Calculated properties

Within DFT (PBE), the ilmenite-type MnNiO<sub>3</sub> (0001) surface (13.7 Å thin film) (remark: not the ground state; doubtful) is found to have an E<sub>vac</sub> − E<sub>CBM</sub> of 4.62 eV.
The (010) surface of Ge5S2Te3 (Cm) (4.0 Å film) was studied in DFT (PBEsol), where its E<sub>vac</sub> − E<sub>CBM</sub> equals 3.66 eV.
Within WC, the BC8 elemental silicon (110) surface (film thickness: 9.3 Å, termination: H) is found to have an E<sub>vac</sub> − E<sub>CBM</sub> of 3.94 eV.
Within hybrid DFT (HSE06), the lead dichloride (110) surface (Fm-3m) (4.9 Å thin film) is found to have an E<sub>vac</sub> − E<sub>CBM</sub> of 2.91 eV.